Q: What does HSE give for AlZnPSe in R3m, no. 160 (under biaxial strain of +2.4% in the (0001) plane)?
A: The theoretical band gap Eg is 2.83 eV.

Q: What does MACE-MPA-0 (machine-learned potential) give for WMnRuAl in F-43m?
A: The B0 is 248 GPa.

Q: What does r²SCAN give for ordered Ga₀.₂Al₀.₈N in Imm2, no. 44 (remark: without LO-TO splitting)?
A: The maximum zone-center phonon frequency (no LO-TO splitting) is 803 1/cm.

Task: estimate the PBE0 result for GaInSc₂N₄ in Pm, no. 6 (same cell size and shape as Sc₂InAlN₄) (remark: without LO-TO splitting).
Answer: maximum zone-center phonon frequency (no LO-TO splitting) 681 1/cm